First-principles data

Compound, Symmetry, Method, Result
YTa7O19, P-6c2, HSE, electronic contribution to the dielectric constant 4.68; n 2.16; birefringence δ 0.052; reflectance in the transparent region below the gap 0.135; α_el 43.7 Å³ per formula unit
tricadmium silicate, "P4/nmm, #129", r²SCAN, electronic contribution to the dielectric constant 4.03; ionic dielectric constant 11.9; n 2.01; birefringence δ 0.018; reflectance in the transparent region below the gap 0.112; α_el 14.0 Å³ per formula unit
Sr2FeAl3O8, "P21, #4", HSE, electronic contribution to the dielectric constant 2.89; n 1.70; birefringence δ 0.023; reflectance in the transparent region below the gap 0.067; α_el 18.2 Å³ per formula unit
SrAg2Se2, P-3m1, HSE, electronic contribution to the dielectric constant 6.56; n 2.56; birefringence δ 0.024; reflectance in the transparent region below the gap 0.192; α_el 18.9 Å³ per formula unit
double perovskite La2MgGeO6, -, HSE, electronic contribution to the dielectric constant 4.12; n 2.03; birefringence δ 0.034; reflectance in the transparent region below the gap 0.116; α_el 14.3 Å³ per formula unit
BaSc2Te4, "Pnma, #62", r2SCAN and r2SCAN+rVV10, electronic contribution to the dielectric constant 9.45; ionic dielectric constant 8.52; n 3.07; birefringence δ 0.161; reflectance in the transparent region below the gap 0.259; α_el 39.3 Å³ per formula unit
Ag2In2TeS3, "C2, #5", HSE, electronic contribution to the dielectric constant 6.64; n 2.58; birefringence δ 0.057; reflectance in the transparent region below the gap 0.194; α_el 32.7 Å³ per formula unit
BaCoF4, "Cc, #9", HSE, electronic contribution to the dielectric constant 2.36; n 1.54; birefringence δ 0.036; reflectance in the transparent region below the gap 0.045; α_el 6.68 Å³ per formula unit